First-principles data

Compound, System, Functional, Remark, "Infrared intensity (per cell, summed over both in-plane directions) [km/mol]"
α-cristobalite SiO2(101) with 4.9 single silanols per nm², "band of the C-C stretch of CH3 bonded to C (one mode per cell) at the reacting site after the step Hf-O-H* + ZnEt2 → Hf-O-ZnEt* + C2H6 (earlier: HfCl4 binds at O-H and loses Cl as HCl, then H2O replaces the grafted group's Cl with OH, releasing HCl (three times)), 1.6 nm² cell", DFT (PBEsol), "not checked against measurements; another conformer than in r2SCAN+rVV10; the product may have lower forms; rough, from few k-points", 26